DFT results

Within r²SCAN, Fe6AlB6 in Cmmm, #65 is found to have a mean atomic volume of 8.4 Å³/atom.